Relaxed structures from a DFT study of an As dangling bond (backed by two Ga and one In) near the interface of Al2O3 on In0.5Ga0.5As(110)

They can include metastable forms and reference structures, such as a clean host or a free molecule. Learned potentials proposed many of the starting structures, and made any amorphous part.

A reaction's end (Al60As54Ga30H4In24O90, charge +1, net moment 1 μB), relaxed in r2SCAN:
262
Lattice="11.849 0 0 0 12.4576 0 0.4713 -0.3127 30.4117" pbc="T T T"
As 1.627 4.113 0.141
As 1.608 8.222 0.184
As 7.345 8.277 0.171
As 1.607 12.416 0.318
As 7.816 4.168 0.441
Ga 3.069 6.176 0.484
Ga 9.063 1.926 0.653
Ga 8.888 6.482 0.669
Ga 8.917 10.054 0.722
Ga 2.71 10.283 0.834
As 7.713 12.3 0.796
Ga 2.725 2.076 0.868
H 8.514 12.311 2.082
In 0.196 4.109 2.354
In 0.256 8.205 2.435
In 6.096 4.143 2.491
In 6.037 8.188 2.456
In 0.141 12.335 2.502
As 10.464 2.011 2.65
As 4.432 2.094 2.619
As 4.412 6.139 2.578
As 10.421 6.186 2.567
As 4.384 10.23 2.624
As 10.42 10.22 2.647
In 5.82 12.374 2.687
As 1.667 4.072 4.576
As 7.637 4.056 4.621
Ga 9.007 6.138 4.634
As 1.721 8.174 4.619
As 7.603 8.19 4.586
As 1.705 12.351 4.632
Ga 3.037 2.008 4.69
Ga 8.974 1.969 4.664
Ga 3.102 6.106 4.656
Ga 3.047 10.262 4.709
Ga 8.963 10.262 4.656
As 7.576 12.351 4.67
As 10.336 1.941 6.745
In 6.037 4.021 6.712
In 11.929 4.024 6.665
As 4.428 6.084 6.734
As 10.337 6.1 6.722
In 6.024 8.162 6.687
In 11.932 8.174 6.659
As 10.338 10.257 6.709
In 11.941 12.332 6.696
As 4.411 1.96 6.757
As 4.433 10.248 6.753
In 6.01 12.341 6.771
Ga 3.02 1.94 8.812
Ga 8.982 1.923 8.833
As 1.648 4.003 8.784
As 7.62 3.993 8.814
Ga 3.029 6.072 8.768
Ga 8.977 6.076 8.798
As 1.67 8.154 8.751
As 7.619 8.152 8.778
Ga 3.039 10.227 8.795
Ga 8.975 10.235 8.769
As 1.675 12.308 8.794
As 7.615 12.312 8.842
As 4.423 6.038 10.81
In 6.011 8.115 10.847
In 11.926 8.133 10.827
As 4.429 10.198 10.848
As 10.321 10.216 10.838
As 4.383 1.908 10.894
As 10.319 1.896 10.949
In 6.007 3.957 10.882
In 11.926 3.971 10.892
As 10.326 6.048 10.889
In 5.982 12.305 10.893
In 11.938 12.287 10.879
Ga 8.866 10.223 12.832
Ga 3.093 6.021 12.865
Ga 8.92 6.01 12.934
As 1.721 8.094 12.87
Ga 3.102 10.164 12.918
As 1.741 12.239 12.939
Ga 3.066 1.892 12.994
Ga 8.92 1.88 13.023
As 1.706 3.96 12.963
As 7.545 3.952 13.022
As 7.576 8.099 12.953
As 7.51 12.292 13.028
In 11.822 8.079 14.803
As 10.276 10.155 14.798
In 11.892 12.192 14.91
As 4.368 6.028 14.98
As 10.318 5.959 14.97
As 4.421 10.134 15.034
As 4.4 1.901 15.148
As 10.436 1.861 15.054
In 12.011 3.962 15.077
In 6.015 8.059 15.065
In 6.003 3.95 15.167
In 6.004 12.256 15.23
Ga 2.58 6.326 16.657
Ga 2.709 9.92 16.791
Ga 8.989 10.051 16.87
Ga 2.801 1.963 17.034
As 1.65 12.216 16.992
As 7.935 3.702 17.069
Ga 9.03 5.916 17.073
As 1.052 8.152 17.093
As 7.914 12.275 17.097
As 7.586 7.951 17.206
As 1.506 4.167 17.328
Ga 9.716 1.784 17.436
O 3.573 6.691 18.248
H 3.479 9.507 18.207
O 10.382 10.034 18.264
H 7.199 3.806 18.39
O 10.887 2.895 18.51
O 3.423 1.498 18.908
O 9.987 5.572 18.878
O 10.466 0.569 18.985
O 4.998 4.153 19.117
Al 11.398 4.523 19.168
Al 11.031 11.414 19.158
Al 2.146 0.182 19.329
Al 3.839 5.41 19.404
Al 3.882 8.038 19.371
Al 7.088 8.521 19.632
O 5.289 9.147 19.558
O 8.096 9.964 19.648
Al 9.793 9.176 19.724
O 0.81 11.247 19.788
O 8.816 7.743 19.886
Al 11.206 1.892 20.005
Al 4.037 2.776 19.977
O 6.316 11.699 19.986
O 2.81 4.19 20.223
O 3.261 11.311 20.194
O 1.136 1.417 20.284
Al 9.016 6.103 20.269
O 2.305 8.413 20.296
Al 4.943 10.7 20.344
O 5.959 2.381 20.414
Al 6.262 4.104 20.374
O 0.698 5.739 20.392
O 4.57 6.687 20.418
O 7.364 5.472 20.513
Al 1.934 10.147 20.533
O 11.329 8.619 20.651
O 10.111 10.828 20.737
Al 6.347 0.762 20.78
O 10.964 3.658 20.785
Al 8.164 11.268 20.766
Al 0.817 7.451 20.867
O 8.087 0.603 21.09
O 6.758 8.026 21.399
Al 1.688 4.681 21.499
Al 5.921 6.435 21.562
O 10.692 1.226 21.679
O 3.575 2.217 21.662
Al 1.89 1.851 21.814
O 5.426 4.616 21.865
O 9.845 5.998 21.882
Al 11.229 10.024 21.959
O 5.255 0.46 22.068
O 5.031 10.259 22.096
Al 9.039 1.473 22.241
O 1.239 10.023 22.153
Al 10.22 4.271 22.273
O 7.793 10.564 22.385
O 1.17 3.268 22.53
O 8.762 3.203 22.619
Al 6.5 9.32 22.558
O 2.65 5.514 22.709
O 0.595 7.129 22.686
O 1.446 0.559 22.967
Al 4.838 2.027 22.998
Al 10.659 7.218 23.005
Al 11.499 0.479 23.065
O 5.201 6.685 23.144
O 10.451 8.947 23.154
Al 4.777 11.66 23.246
Al 4.354 5.104 23.332
O 11.066 11.3 23.29
O 8.966 0.497 23.714
O 11.157 4.453 23.74
Al 1.992 9.722 23.724
O 2.912 8.241 23.832
O 6.468 2.015 23.882
Al 1.986 6.684 23.913
O 4.299 3.482 24.033
Al 7.98 11.45 23.961
Al 7.605 3.354 24.122
O 3.244 10.942 24.141
O 4.107 0.789 24.151
O 6.165 8.804 24.185
O 6.278 11.742 24.187
Al 0.492 3.063 24.317
O 11.204 1.626 24.364
Al 4.551 7.719 24.402
Al 2.368 0.633 24.5
O 10.16 6.789 24.632
Al 10.736 10.09 24.588
O 6.922 4.809 24.652
O 3.634 6.085 24.907
O 0.715 9.735 24.907
O 8.881 10.319 24.948
O 2.089 2.306 24.962
Al 9.529 1.338 25.237
Al 6.013 0.706 25.291
Al 11.263 5.404 25.28
O 8.837 2.976 25.353
O 0.936 6.462 25.393
Al 3.72 2.87 25.581
O 12.116 3.904 25.877
Al 6.579 8.574 25.903
O 2.079 -0.14 26.045
O 7.742 0.513 25.958
Al 3.353 11.088 25.98
O 7.549 7.075 26.065
O 4.843 8.246 26.122
Al 9.299 7.099 26.165
O 5.029 1.865 26.338
Al 6.871 5.378 26.286
O 4.96 11.547 26.308
O 10.791 10.379 26.359
Al 3.805 5.678 26.646
O 3.014 4.056 26.746
O 10.221 5.711 26.769
O 2.54 9.773 26.824
Al 0.669 10.007 26.767
Al 9.007 10.161 26.785
O 10.113 1.478 26.884
O 7.158 9.888 26.925
O 5.397 5.508 27.084
Al 1.206 6.884 27.148
Al 9.008 3.117 27.158
Al 1.346 3.73 27.281
O 9.47 8.435 27.296
O 2.923 7.03 27.433
O 7.757 4.378 27.481
Al 3.76 8.63 27.515
O 12.166 8.34 27.585
Al 7.944 0.4 27.729
Al 5.781 10.802 27.698
Al 1.776 0.374 27.825
O 0.962 2.026 27.82
O 0.765 5.34 27.96
O 0.509 11.516 27.958
O 9.101 11.527 27.98
Al 4.974 1.278 28.093
O 6.303 -0.054 28.302
O 3.409 0.608 28.266
Al 11.105 1.912 28.256
O 8.054 2.054 28.261
O 10.425 3.565 28.322
Al 10.878 5.268 28.361
O 4.757 9.649 28.48
Al 10.686 8.307 28.634
Al 6.965 3.385 28.848
Al 10.742 11.533 28.804
O 5.439 2.648 29.017
O 10.523 6.659 29.364
O 10.706 0.763 29.516
O 10.592 9.863 29.504
H 4.611 5.872 29.749

A reaction's end (Al60As54Ga30H4In24O90, charge +1, net moment 1 μB), relaxed in r2SCAN:
262
Lattice="11.849 0 0 0 12.4576 0 0.4713 -0.3127 30.4117" pbc="T T T"
As 1.715 4.127 0.102
As 1.655 8.268 0.177
As 7.329 8.432 0.192
As 1.658 12.436 0.318
As 7.502 4.58 0.44
As 7.482 12.273 0.368
Ga 3.107 6.226 0.493
H 8.505 3.455 0.663
Ga 8.863 6.67 0.665
Ga 8.844 10.24 0.742
Ga 9.33 1.146 0.836
Ga 2.781 10.315 0.85
Ga 2.801 2.086 0.866
In 0.237 4.175 2.266
In 0.248 8.253 2.397
As 10.412 6.218 2.523
In 6.036 8.255 2.472
In 0.256 12.327 2.544
As 4.504 2.053 2.619
In 5.985 4.215 2.596
As 4.374 6.234 2.625
As 4.451 10.336 2.642
As 10.427 10.288 2.618
In 6.058 12.399 2.563
As 10.537 2.026 2.681
As 1.671 4.091 4.533
As 7.669 4.076 4.608
Ga 9.03 6.166 4.622
As 1.703 8.24 4.602
As 7.633 8.218 4.581
As 7.647 12.359 4.648
Ga 3.08 2.035 4.666
Ga 8.997 1.974 4.679
Ga 3.058 6.166 4.671
Ga 3.091 10.294 4.705
Ga 9.022 10.278 4.653
As 1.754 12.381 4.682
In 0.108 4.048 6.646
As 4.435 1.991 6.744
In 6.061 4.051 6.703
As 4.434 6.109 6.722
As 10.363 6.123 6.71
In 6.049 8.178 6.68
In 11.949 8.207 6.663
As 10.357 10.28 6.723
In 6.029 12.367 6.72
In 11.952 12.356 6.714
As 10.358 1.973 6.752
As 4.463 10.265 6.752
As 1.693 8.171 8.748
Ga 8.991 1.944 8.832
Ga 3.042 1.958 8.803
As 1.668 4.021 8.77
As 7.635 4.017 8.811
Ga 3.053 6.089 8.767
Ga 9 6.095 8.79
As 7.635 8.166 8.777
Ga 3.061 10.245 8.793
Ga 8.981 10.257 8.769
As 1.696 12.326 8.799
As 7.619 12.335 8.813
As 4.436 6.051 10.812
In 6.024 8.127 10.844
In 11.94 8.149 10.82
As 4.445 10.212 10.847
As 10.331 10.232 10.835
As 4.396 1.922 10.89
As 10.33 1.91 10.945
In 6.02 3.971 10.879
In 11.941 3.982 10.879
As 10.344 6.062 10.883
In 5.996 12.321 10.874
In 11.952 12.301 10.88
Ga 8.876 10.233 12.829
Ga 3.1 6.03 12.864
Ga 8.933 6.019 12.929
As 1.73 8.105 12.866
Ga 3.113 10.174 12.916
As 1.749 12.248 12.941
Ga 3.075 1.9 12.991
Ga 8.931 1.888 13.019
As 1.714 3.968 12.957
As 7.558 3.961 13.018
As 7.588 8.106 12.95
As 7.519 12.301 13.015
In 11.829 8.083 14.797
As 10.279 10.159 14.798
In 11.898 12.194 14.911
As 4.373 6.03 14.98
As 10.325 5.963 14.969
As 4.432 10.138 15.032
As 4.407 1.905 15.145
As 10.441 1.863 15.053
In 12.016 3.964 15.071
In 6.021 8.06 15.059
In 6.01 3.954 15.16
In 6.013 12.262 15.219
Ga 2.582 6.322 16.657
Ga 2.719 9.917 16.788
Ga 8.988 10.045 16.869
Ga 2.804 1.958 17.031
As 1.659 12.212 16.987
As 7.936 3.7 17.066
Ga 9.033 5.911 17.072
As 1.058 8.152 17.086
As 7.918 12.272 17.092
As 7.586 7.945 17.206
As 1.506 4.162 17.325
Ga 9.716 1.778 17.437
H 3.485 9.498 18.205
O 3.569 6.681 18.251
O 10.378 10.022 18.264
H 7.191 3.812 18.381
O 10.887 2.881 18.516
O 3.418 1.488 18.906
O 9.985 5.56 18.883
O 10.458 0.556 18.993
O 4.989 4.14 19.116
Al 11.395 4.51 19.174
Al 11.022 11.401 19.163
Al 2.139 0.173 19.327
Al 3.83 5.397 19.406
Al 3.879 8.027 19.376
Al 7.082 8.507 19.634
O 5.283 9.137 19.569
O 8.091 9.949 19.643
Al 9.787 9.158 19.721
O 0.806 11.235 19.777
O 8.808 7.727 19.891
Al 11.198 1.877 20.015
Al 4.03 2.762 19.979
O 6.316 11.688 19.989
O 2.803 4.175 20.227
O 3.255 11.299 20.197
O 1.128 1.404 20.285
Al 9.011 6.087 20.275
O 2.298 8.399 20.296
O 5.958 2.368 20.408
Al 6.255 4.09 20.371
O 0.691 5.723 20.395
O 4.564 6.673 20.421
Al 4.938 10.694 20.354
O 7.359 5.456 20.517
Al 1.926 10.134 20.526
O 11.321 8.601 20.648
O 10.105 10.811 20.736
Al 6.351 0.753 20.782
O 10.96 3.643 20.791
Al 8.156 11.253 20.759
Al 0.81 7.435 20.872
O 8.088 0.587 21.104
O 6.751 8.008 21.401
Al 1.679 4.661 21.503
Al 5.915 6.417 21.564
O 10.685 1.213 21.697
O 3.568 2.192 21.659
Al 1.879 1.834 21.818
O 5.414 4.599 21.861
O 9.839 5.977 21.891
Al 11.217 10.002 21.959
O 5.274 0.452 22.078
O 1.225 10.003 22.143
O 5.032 10.258 22.108
Al 9.033 1.456 22.264
Al 10.22 4.251 22.282
O 7.786 10.539 22.376
O 1.162 3.25 22.538
O 8.763 3.187 22.631
Al 6.488 9.299 22.558
O 2.642 5.499 22.708
O 0.587 7.111 22.692
O 1.425 0.54 22.963
Al 4.834 2.013 22.999
Al 10.652 7.192 23.017
Al 11.481 0.46 23.086
O 5.196 6.666 23.146
O 10.439 8.922 23.153
Al 4.344 5.087 23.327
O 11.051 11.276 23.291
Al 4.787 11.659 23.268
O 8.955 0.482 23.741
Al 1.984 9.698 23.707
O 11.15 4.429 23.754
O 2.905 8.218 23.831
O 6.472 2.015 23.894
Al 1.977 6.661 23.919
Al 7.988 11.421 23.937
O 4.286 3.465 24.027
O 4.09 0.775 24.133
Al 7.62 3.348 24.135
O 3.224 10.926 24.119
O 6.15 8.795 24.188
O 6.301 11.757 24.205
Al 0.475 3.033 24.338
O 11.188 1.594 24.398
Al 4.541 7.696 24.405
Al 2.361 0.607 24.483
O 6.922 4.804 24.636
O 10.155 6.764 24.647
Al 10.731 10.062 24.587
O 3.624 6.061 24.907
O 0.706 9.7 24.892
O 8.879 10.3 24.94
O 2.074 2.279 24.963
Al 6.071 0.734 25.298
Al 9.497 1.315 25.295
Al 11.253 5.375 25.298
O 8.842 2.975 25.377
O 0.929 6.433 25.403
Al 3.699 2.85 25.57
O 12.101 3.877 25.9
Al 6.566 8.555 25.905
O 2.058 -0.17 26.02
O 7.762 0.562 26.024
Al 3.323 11.048 25.956
O 7.536 7.056 26.066
O 4.84 8.196 26.13
Al 9.287 7.071 26.176
O 5.016 1.852 26.315
Al 6.86 5.361 26.271
O 4.928 11.471 26.273
O 10.79 10.335 26.362
Al 3.796 5.648 26.643
O 2.994 4.031 26.743
Al 0.674 9.953 26.75
O 10.207 5.682 26.79
O 2.532 9.72 26.798
Al 8.987 10.14 26.768
O 10.114 1.51 26.939
O 7.145 9.872 26.919
O 5.386 5.447 27.081
Al 9.009 3.105 27.197
Al 1.199 6.854 27.159
Al 1.333 3.707 27.305
O 9.451 8.415 27.293
O 2.918 6.994 27.442
O 7.747 4.367 27.466
Al 3.754 8.599 27.518
O 12.153 8.306 27.588
Al 5.75 10.782 27.676
Al 1.753 0.357 27.786
Al 7.919 0.398 27.832
O 0.934 2.006 27.85
O 0.543 11.459 27.925
O 9.123 11.531 27.906
O 0.748 5.321 27.981
Al 4.936 1.273 28.062
O 6.23 -0.044 28.224
O 3.376 0.603 28.232
Al 11.087 1.904 28.337
O 8.047 2.076 28.336
O 10.404 3.56 28.421
Al 10.863 5.261 28.391
O 4.745 9.625 28.48
Al 10.665 8.307 28.634
Al 10.763 11.458 28.702
Al 6.907 3.403 28.809
O 5.395 2.643 28.994
O 10.502 6.668 29.374
O 10.791 0.634 29.527
O 10.581 9.858 29.49
H 4.687 5.914 29.792

A reaction's end (Al60As54Ga30H4In24O90, charge +1, net moment 1 μB), relaxed in HSE06:
262
Lattice="11.849 0 0 0 12.4576 0 0.4713 -0.3127 30.4117" pbc="T T T"
As 1.63 4.117 0.161
As 1.615 8.216 0.202
As 7.353 8.268 0.186
As 1.615 12.418 0.327
As 7.818 4.152 0.442
Ga 3.082 6.173 0.499
Ga 9.074 1.921 0.653
Ga 8.897 6.471 0.673
Ga 8.937 10.042 0.724
As 7.742 12.29 0.828
Ga 2.729 2.079 0.892
Ga 2.713 10.281 0.857
H 8.557 12.301 2.108
In 0.207 4.107 2.37
In 0.265 8.198 2.449
In 6.108 4.137 2.498
In 6.051 8.185 2.47
In 0.152 12.335 2.508
As 4.45 2.089 2.632
As 4.433 6.136 2.588
As 10.433 6.181 2.572
As 4.402 10.228 2.635
As 10.479 2.009 2.65
As 10.44 10.218 2.65
In 5.833 12.371 2.693
As 1.676 4.069 4.587
As 7.645 4.054 4.626
Ga 9.017 6.137 4.639
As 1.729 8.17 4.628
As 7.612 8.19 4.597
As 1.712 12.349 4.637
Ga 3.049 2.004 4.7
Ga 8.986 1.967 4.665
Ga 3.114 6.103 4.664
Ga 3.058 10.26 4.717
Ga 8.976 10.262 4.659
As 7.584 12.349 4.673
As 10.351 1.94 6.746
In 6.048 4.02 6.713
In 11.94 4.023 6.673
As 4.446 6.084 6.74
As 10.353 6.099 6.726
In 6.034 8.163 6.695
In 11.942 8.174 6.664
As 10.354 10.257 6.712
In 0.104 12.332 6.701
As 4.428 1.959 6.764
As 4.449 10.248 6.759
In 6.024 12.34 6.773
Ga 3.031 1.939 8.817
Ga 8.994 1.924 8.834
As 1.655 4.003 8.79
As 7.628 3.992 8.813
Ga 3.04 6.072 8.772
Ga 8.987 6.077 8.8
As 1.677 8.154 8.755
As 7.625 8.153 8.784
Ga 3.049 10.228 8.799
Ga 8.986 10.236 8.772
As 1.681 12.308 8.799
As 7.622 12.312 8.844
As 4.439 6.039 10.812
In 11.935 8.134 10.827
As 10.336 10.218 10.841
As 4.397 1.909 10.9
As 10.335 1.897 10.949
In 6.015 3.958 10.875
In 11.936 3.972 10.895
As 10.342 6.05 10.89
In 6.019 8.118 10.851
As 4.443 10.201 10.852
In 5.992 12.307 10.893
In 11.949 12.288 10.884
Ga 8.876 10.225 12.834
Ga 3.103 6.024 12.866
Ga 8.931 6.014 12.933
As 1.727 8.095 12.868
Ga 3.108 10.167 12.92
As 1.74 12.242 12.948
Ga 3.071 1.893 12.998
Ga 8.93 1.882 13.019
As 1.711 3.964 12.966
As 7.555 3.954 13.009
As 7.582 8.101 12.956
As 7.517 12.294 13.026
In 11.833 8.079 14.798
As 10.29 10.155 14.802
In 11.897 12.195 14.922
As 4.384 6.026 14.981
As 10.326 5.965 14.974
As 4.44 10.136 15.032
As 4.41 1.908 15.149
As 10.447 1.867 15.053
In 6.017 3.949 15.145
In 12.016 3.968 15.074
In 6.024 8.058 15.066
In 6.004 12.263 15.215
Ga 2.59 6.324 16.658
Ga 2.723 9.92 16.784
Ga 9 10.045 16.872
Ga 2.808 1.97 17.04
As 1.673 12.219 16.987
As 7.929 -0.176 17.067
As 7.927 3.707 17.055
Ga 9.026 5.92 17.076
As 1.064 8.155 17.083
As 7.586 7.96 17.213
As 1.499 4.168 17.328
Ga 9.715 1.795 17.428
H 3.482 9.508 18.218
H 7.145 3.807 18.346
O 3.572 6.69 18.254
O 10.374 10.037 18.278
O 10.873 2.897 18.516
O 3.415 1.505 18.916
O 9.973 5.573 18.884
O 10.467 0.571 18.981
O 4.99 4.153 19.128
Al 11.383 4.523 19.174
Al 11.019 11.415 19.172
Al 2.137 0.184 19.33
Al 3.835 5.414 19.411
Al 3.874 8.041 19.371
Al 7.079 8.527 19.64
O 5.281 9.15 19.566
Al 9.78 9.182 19.734
O 8.086 9.969 19.659
O 0.802 11.248 19.785
O 8.805 7.748 19.891
Al 11.201 1.892 20.002
Al 4.026 2.782 19.985
O 6.307 11.705 19.996
O 2.803 4.198 20.225
O 3.251 11.307 20.192
O 1.128 1.416 20.287
Al 9.003 6.108 20.273
O 2.291 8.412 20.291
O 5.954 2.388 20.426
Al 6.247 4.11 20.387
O 0.689 5.744 20.393
O 4.563 6.693 20.418
Al 4.933 10.704 20.35
O 7.354 5.472 20.518
Al 1.924 10.145 20.525
O 11.317 8.62 20.659
O 10.103 10.826 20.744
Al 6.337 0.768 20.79
O 10.956 3.66 20.786
Al 8.146 11.269 20.778
Al 0.807 7.454 20.868
O 8.075 0.603 21.099
O 6.747 8.03 21.405
Al 1.677 4.687 21.496
Al 5.908 6.442 21.563
O 10.682 1.229 21.675
O 3.564 2.223 21.665
Al 1.88 1.857 21.813
O 5.411 4.627 21.866
O 9.837 5.999 21.883
Al 11.227 10.021 21.962
O 5.239 0.466 22.069
O 1.236 10.02 22.148
O 5.023 10.267 22.102
Al 9.034 1.476 22.241
Al 10.214 4.273 22.271
O 7.781 10.567 22.395
O 1.162 3.274 22.524
O 8.758 3.202 22.621
Al 6.489 9.325 22.563
O 2.637 5.517 22.708
O 0.589 7.13 22.683
O 1.435 0.569 22.967
Al 4.827 2.031 22.998
Al 10.656 7.219 23.004
Al 11.489 0.483 23.061
O 5.186 6.685 23.143
O 10.455 8.948 23.163
Al 4.769 11.668 23.248
Al 4.337 5.109 23.327
O 11.068 11.302 23.286
O 8.965 0.499 23.711
O 11.152 4.454 23.734
Al 1.985 9.729 23.722
O 2.902 8.246 23.834
O 6.457 2.019 23.878
Al 1.979 6.688 23.911
O 4.292 3.486 24.028
Al 7.973 11.459 23.969
O 4.097 0.794 24.15
Al 7.599 3.351 24.123
O 3.231 10.953 24.137
O 6.156 8.798 24.184
O 6.271 11.75 24.182
Al 0.485 3.064 24.306
O 11.195 1.631 24.355
Al 4.539 7.718 24.398
Al 2.36 0.635 24.496
O 10.154 6.784 24.626
Al 10.737 10.098 24.588
O 6.925 4.803 24.655
O 3.619 6.088 24.899
O 0.713 9.749 24.907
O 8.887 10.334 24.946
O 2.082 2.309 24.955
Al 9.524 1.344 25.229
Al 6.005 0.713 25.283
Al 11.26 5.405 25.272
O 8.828 2.974 25.353
O 0.929 6.463 25.388
Al 3.712 2.868 25.571
O 7.734 0.513 25.944
O 12.113 3.905 25.864
Al 6.571 8.558 25.9
O 2.071 -0.134 26.041
Al 3.342 11.096 25.978
O 7.545 7.064 26.063
O 4.837 8.233 26.114
Al 9.293 7.09 26.156
O 5.016 1.861 26.33
Al 6.864 5.366 26.287
O 4.952 11.544 26.296
O 10.789 10.369 26.36
Al 3.797 5.68 26.636
O 3.007 4.056 26.734
O 10.216 5.706 26.757
O 2.537 9.776 26.816
Al 0.666 10.005 26.765
Al 9.004 10.153 26.776
O 10.105 1.475 26.873
O 7.155 9.877 26.908
O 5.386 5.505 27.07
Al 1.199 6.88 27.143
Al 8.998 3.108 27.156
Al 1.34 3.727 27.263
O 9.465 8.427 27.282
O 2.916 7.03 27.425
O 7.742 4.361 27.483
Al 3.754 8.63 27.5
O 12.165 8.336 27.58
Al 7.938 0.392 27.712
Al 5.777 10.793 27.676
Al 1.77 0.374 27.823
O 0.956 2.028 27.816
O 0.761 5.332 27.949
O 0.506 11.515 27.953
O 9.093 11.521 27.967
Al 4.967 1.261 28.08
Al 11.097 1.909 28.244
O 6.301 -0.066 28.284
O 3.403 0.592 28.259
O 8.056 2.039 28.258
O 10.418 3.562 28.31
Al 10.874 5.264 28.346
O 4.759 9.641 28.457
Al 10.679 8.301 28.619
Al 6.964 3.362 28.849
Al 10.734 11.528 28.787
O 5.443 2.622 29.008
O 10.519 6.653 29.347
O 10.7 0.758 29.499
O 10.584 9.858 29.488
H 4.624 5.87 29.757
